Simulation summary

[DFT (r2SCAN)] zirconium mononitride [Fm-3m, cubic], diffusion of interstitial bromine, between jumps Br replaces a lattice N and forces it out, taken at the rate-limiting saddle for 3D migration, where Br adjoins 4 N and 4 Zr and host N lies off the regular sites: Br Bader charge = -0.62 e, Br Bader volume = 16.0 Å3
[DFT (r2SCAN)] additional Br atom in a-WSi2, in one cell, at the highest saddle of the easiest endless path, with nearby atoms Si 2.40, W 2.48, Si 2.50, Si 2.57, Si 2.72 Å away (remark: a learned potential made the glass): q_Bader(Br) = -0.69 e, approximate partial atomic volume of bromine = 33.9 Å3, largest shift in a host atom's position (one silicon atom) = 1.50 Å
[DFT (r2SCAN)] IrSi [Pnma], Br migration by the interstitial mechanism, at rest Br takes a site of Si and pushes that atom out, at the highest saddle for diffusion within the (001) plane, Br next to 3 Ir and 3 Si, host Si displaced off the lattice sites: Br Bader charge = -0.34 e, Br Bader volume = 16.6 Å3
[r²SCAN on r²SCAN+rVV10 geometries] Si-terminated bare CoSi2(111) surface (outermost trilayer Si-Co-Si), Br atom (bonded to Ti; one of 2 alike) of intact adsorbed TiBr4, areal coverage of 0.91 per square nanometer (remark: partly dissociated, with a bond stretched by over 18%; at best metastable, as a reacted form is lower): net Bader charge of the bromine atom in the ground state = -0.51 e, net Bader charge of the core-ionized bromine atom, core-hole charge included = 0.04 e, screening electrons gained by the adsorbate with the core hole (Bader count, which overstates charge transfer) = 0.71, difference between the highest and lowest initial-state Br 3d5/2 shifts of like atoms = 0.28 eV